First-principles data

[PBE] Bi2Sb2Se3Te3 (Cm), (010) surface, 8.4 Å film: calculated electronic band gap = 1.02 eV
[PBEsol] W2AlN (tungsten aluminum nitride) (P63/mmc, hexagonal): lattice parameter a = 2.812 Å, unit-cell edge length c = 14.77 Å